Nb3Ru3Ge2Si (P31m, #157)
functional: r²SCAN
optical absorption per unit volume of a small spherical particle in water between 400 and 700 nm: 9.4 μm²/μm³
optical absorption per unit volume of a small spherical particle in water between 700 and 1350 nm: 3.8 μm²/μm³

LaRhAg (Pmma, #51)
functional: r²SCAN
optical absorption per unit volume of a small spherical particle in water between 400 and 700 nm: 17 μm²/μm³
optical absorption per unit volume of a small spherical particle in water between 700 and 1350 nm: 5.0 μm²/μm³